Computed values

HSE06 gives the calcium-gallium pair (Ca$_{\mathrm{Al}}$–Ga$_{\mathrm{Al}}$) in wurtzite AlN (charge 0, spin 1/2, about C1 symmetry, nucleus: Al with 4 N at 1.87 to 1.90 Å, 4.51 Å from the atom with the most spin) a ²⁷Al quadrupolar coupling constant of -2.37 MHz, an EFG asymmetry (V$_{xx}$ − V$_{yy}$)/V$_{zz}$ of 0.77, an atomic spin population (Voronoi partitioning) of 0.005 electrons, a p-projected spin magnetization within the atom's PAW sphere of 0.003 electrons and a d contribution to the site's PAW-sphere spin magnetisation of 0.001 electrons.